DFT-PBEsol run on LaGeTaO6 in P-31c finished: shear modulus (Hill average) = 57.13 GPa, Young's modulus (Hill average) = 152.1 GPa, elastic constant C11 = 277.7 GPa, elastic constant C12 = 137.3 GPa, elastic constant C13 = 99.29 GPa
GAM run on indium gallium aluminum antimonide In2GaAl2Sb5 in R3m finished: shear modulus (Hill average) = 23.58 GPa, Young's modulus (Hill average) = 58.33 GPa, elastic constant C11 = 71.78 GPa, elastic constant C12 = 21.44 GPa, elastic constant C13 = 17.03 GPa, elastic constant C33 = 77.90 GPa
DFT-PBEsol run on Ta2Ni3Rh intermetallic in R-3m finished: shear modulus (Hill average) = 115.2 GPa, Young's modulus (Hill average) = 300.4 GPa, elastic constant C11 = 428.2 GPa, elastic constant C12 = 176.2 GPa, elastic constant C13 = 181.1 GPa, elastic constant C33 = 373.4 GPa
PET-OMat-S (machine-learned potential) run on Ca4BiSe2I in I4/mmm finished: shear modulus (Hill average) = 23.08 GPa, Young's modulus (Hill average) = 57.12 GPa, elastic constant C11 = 84.67 GPa, elastic constant C12 = 15.42 GPa, elastic constant C13 = 14.01 GPa, elastic constant C33 = 71.10 GPa
MACE-MPA-0 (machine-learned potential) run on ZrAuAl intermetallic in P-6m2 finished: shear modulus (Hill average) = 58.58 GPa, Young's modulus (Hill average) = 151.1 GPa, elastic constant C11 = 223.4 GPa, elastic constant C12 = 105.0 GPa, elastic constant C13 = 74.55 GPa, elastic constant C33 = 152.0 GPa
DFT-PBEsol run on KAg2BiCl6 in R-3 finished: shear modulus (Hill average) = 5.49 GPa, Young's modulus (Hill average) = 14.66 GPa, elastic constant C11 = 27.75 GPa, elastic constant C12 = 14.45 GPa, elastic constant C13 = 9.67 GPa, elastic constant C33 = 16.96 GPa
PET-OMat-S (machine-learned potential) run on tantalum molybdenum oxide Ta3MoO6 in R3 (remark: doubtful: the cell is unstable against strain in DFT) finished: shear modulus (Hill average) = 33.05 GPa, Young's modulus (Hill average) = 94.44 GPa, elastic constant C11 = 230.1 GPa, elastic constant C12 = 219.6 GPa, elastic constant C13 = 192.7 GPa, elastic constant C33 = 329.8 GPa
GFN1-xTB (tight binding) run on indium aluminum gallium nitride In2AlGa3N6 in P1 finished: shear modulus (Hill average) = 43.11 GPa, Young's modulus (Hill average) = 111.8 GPa, Poisson's ratio (Hill average) = 0.296, Vickers hardness (empirical estimate) = 6.510 GPa, longitudinal speed of sound in a polycrystal = 5.239 km/s, transverse speed of sound in a polycrystal = 2.818 km/s
PET-OMat-S (machine-learned potential) run on SrAg2SiTe4 in I222 finished: shear modulus (Hill average) = 8.94 GPa, Young's modulus (Hill average) = 23.98 GPa, Poisson's ratio (Hill average) = 0.341, longitudinal speed of sound in a polycrystal = 2.590 km/s, transverse speed of sound in a polycrystal = 1.272 km/s, elastic Debye temperature = 134.5 K
PET-OMat-S+D3(BJ) (machine-learned potential) run on MgB2S4 in I4/m finished: shear modulus (Hill average) = 26.49 GPa, Young's modulus (Hill average) = 66.89 GPa, elastic constant C11 = 71.86 GPa, elastic constant C12 = 33.26 GPa, elastic constant C13 = 14.22 GPa, elastic constant C33 = 172.8 GPa
PET-OMAD-S (machine-learned potential) run on magnesium beryllium tin arsenide MgBeSn2As4 in I-4 finished: shear modulus (Hill average) = 26.35 GPa, Young's modulus (Hill average) = 68.23 GPa, elastic constant C11 = 76.01 GPa, elastic constant C12 = 43.69 GPa, elastic constant C13 = 43.81 GPa, elastic constant C33 = 84.39 GPa
MACE-MPA-0 (machine-learned potential) run on YSi2TaS8 in I-4m2 finished: shear modulus (Hill average) = 28.27 GPa, Young's modulus (Hill average) = 74.90 GPa, elastic constant C11 = 101.7 GPa, elastic constant C12 = 31.68 GPa, elastic constant C13 = 59.23 GPa, elastic constant C33 = 183.1 GPa
PET-OMAD-S (machine-learned potential) run on rock-salt CsBr in Fm-3m finished: shear modulus (Hill average) = 5.51 GPa, Young's modulus (Hill average) = 14.36 GPa, elastic constant C11 = 28.61 GPa, elastic constant C12 = 3.80 GPa, elastic constant C44 = 2.98 GPa, highest zone-centre vibration of the computed cell = 73.07 cm⁻¹; vs measured: CsBr (Pm-3m): shear modulus = 8.8 GPa, Young's modulus = 22.3 GPa (polycrystal, 300 K, Hill average computed from single-crystal elastic constants)
PET-OMat-S (machine-learned potential) run on ScNiGa intermetallic in P63/mmc finished: shear modulus (Hill average) = 44.65 GPa, Young's modulus (Hill average) = 117.2 GPa, Poisson's ratio (Hill average) = 0.313, longitudinal speed of sound in a polycrystal = 5.201 km/s, transverse speed of sound in a polycrystal = 2.714 km/s, elastic Debye temperature = 360.0 K
DFT-PBEsol run on Li2CuAsS4 in I-42m finished: shear modulus (Hill average) = 18.61 GPa, Young's modulus (Hill average) = 49.52 GPa, elastic constant C11 = 71.65 GPa, elastic constant C12 = 48.76 GPa, elastic constant C13 = 34.48 GPa
DFT-PBEsol run on strontium silver selenide SrAg2Se2 in I4/mmm finished: shear modulus (Hill average) = 19.59 GPa, Young's modulus (Hill average) = 53.11 GPa, elastic constant C11 = 102.1 GPa, elastic constant C12 = 38.36 GPa, elastic constant C13 = 40.86 GPa
PET-MAD-S 1.6 (machine-learned potential) run on Mo2AsP in Pmn21 finished: shear modulus (Hill average) = 101.8 GPa, Young's modulus (Hill average) = 255.1 GPa, Poisson's ratio (Hill average) = 0.253, longitudinal speed of sound in a polycrystal = 6.197 km/s, transverse speed of sound in a polycrystal = 3.565 km/s, elastic Debye temperature = 473.4 K
PET-OMAD-S (machine-learned potential) run on cadmium phosphide CdP2 in Pna21 finished: shear modulus (Hill average) = 28.55 GPa, Young's modulus (Hill average) = 74.21 GPa, Poisson's ratio (Hill average) = 0.300, longitudinal speed of sound in a polycrystal = 4.860 km/s, transverse speed of sound in a polycrystal = 2.599 km/s, elastic Debye temperature = 304.6 K
DFT-PBEsol run on Be5MgS4Te2 in P3m1 finished: shear modulus (Hill average) = 39.83 GPa, Young's modulus (Hill average) = 101.0 GPa, elastic constant C11 = 129.4 GPa, elastic constant C12 = 43.59 GPa, elastic constant C13 = 35.41 GPa
GFN1-xTB (tight binding) run on GaAl3P3Sb in Amm2 finished: shear modulus (Hill average) = 32.83 GPa, Young's modulus (Hill average) = 85.08 GPa, Poisson's ratio (Hill average) = 0.296, Vickers hardness (empirical estimate) = 4.957 GPa, longitudinal speed of sound in a polycrystal = 5.794 km/s, transverse speed of sound in a polycrystal = 3.119 km/s
DFT-PBEsol run on In5P3Sb2 in R3m finished: shear modulus (Hill average) = 23.99 GPa, Young's modulus (Hill average) = 62.65 GPa, elastic constant C11 = 88.78 GPa, elastic constant C12 = 39.11 GPa, elastic constant C13 = 31.40 GPa, elastic constant C33 = 102.9 GPa
PET-OMat-S+D3(BJ) (machine-learned potential) run on Cd6Hg2Se5Te3 in P3m1 finished: shear modulus (Hill average) = 12.51 GPa, Young's modulus (Hill average) = 34.33 GPa, elastic constant C11 = 61.67 GPa, elastic constant C12 = 37.79 GPa, elastic constant C13 = 33.16 GPa, elastic constant C33 = 70.52 GPa
r²SCAN+D3(BJ) run on Sc2AsPSe8 in C2 finished: shear modulus (Hill average) = 18.01 GPa, Young's modulus (Hill average) = 45.69 GPa, Poisson's ratio (Hill average) = 0.269, longitudinal speed of sound in a polycrystal = 3.546 km/s, transverse speed of sound in a polycrystal = 1.995 km/s
PET-OMAD-S+D3(BJ) (machine-learned potential) run on potassium lithium phosphide KLi2P in R-3m finished: shear modulus (Hill average) = 21.80 GPa, Young's modulus (Hill average) = 50.62 GPa, elastic constant C11 = 89.98 GPa, elastic constant C12 = 12.62 GPa, elastic constant C13 = 2.52 GPa, elastic constant C33 = 34.94 GPa
PET-OMAD-S (machine-learned potential) run on tin silicide SnSi3 in P-6m2 finished: shear modulus (Hill average) = 35.63 GPa, Young's modulus (Hill average) = 91.45 GPa, elastic constant C11 = 120.7 GPa, elastic constant C12 = 51.12 GPa, elastic constant C13 = 35.32 GPa, elastic constant C33 = 148.6 GPa
DFT-PBEsol run on Cu2InGaS4 in I-42m finished: shear modulus (Hill average) = 31.50 GPa, Young's modulus (Hill average) = 83.82 GPa, elastic constant C11 = 108.4 GPa, elastic constant C12 = 72.19 GPa, elastic constant C13 = 68.47 GPa, elastic constant C33 = 106.2 GPa
DFT-PBEsol run on Ga2InAsSb2 in Imm2 finished: shear modulus (Hill average) = 28.79 GPa, Young's modulus (Hill average) = 73.01 GPa, Poisson's ratio (Hill average) = 0.268, Vickers hardness (empirical estimate) = 4.347 GPa, longitudinal speed of sound in a polycrystal = 4.036 km/s, transverse speed of sound in a polycrystal = 2.272 km/s
MACE-MPA-0 (machine-learned potential) run on magnesium hafnium carbide MgHf2C in P63/mmc finished: shear modulus (Hill average) = 36.66 GPa, Young's modulus (Hill average) = 95.82 GPa, elastic constant C11 = 169.3 GPa, elastic constant C12 = 94.70 GPa, elastic constant C13 = 34.16 GPa, elastic constant C33 = 115.9 GPa
MACE-MPA-0+D3(BJ) (machine-learned potential) run on indium aluminum gallium selenide InAlGa2Se6 in Cm finished: shear modulus (Hill average) = 20.86 GPa, Young's modulus (Hill average) = 55.57 GPa, Poisson's ratio (Hill average) = 0.332, longitudinal speed of sound in a polycrystal = 3.943 km/s, transverse speed of sound in a polycrystal = 1.976 km/s, elastic Debye temperature = 230.5 K
DFT-PBEsol run on BeCd5Se2Te4 in P3m1 finished: shear modulus (Hill average) = 15.49 GPa, Young's modulus (Hill average) = 41.78 GPa, elastic constant C11 = 64.52 GPa, elastic constant C12 = 35.75 GPa, elastic constant C13 = 32.06 GPa
DFT-PBEsol run on cesium potassium cadmium arsenide CsKCd2As2 in P-3m1 finished: shear modulus (Hill average) = 17.36 GPa, Young's modulus (Hill average) = 43.14 GPa, elastic constant C11 = 78.82 GPa, elastic constant C12 = 32.80 GPa, elastic constant C13 = 9.24 GPa, elastic constant C33 = 30.09 GPa
DFT-r2SCAN run on lutetium scandium oxide LuScO2 in R-3m finished: shear modulus (Hill average) = 61.30 GPa, Young's modulus (Hill average) = 159.1 GPa, elastic constant C11 = 194.7 GPa, elastic constant C12 = 70.58 GPa, elastic constant C13 = 97.25 GPa, elastic constant C33 = 291.9 GPa